DFT results

Task: estimate the rVV10 result for triclinic C12H12Br4CuN2 [P-1].
Answer: E_form -0.23 eV atom⁻¹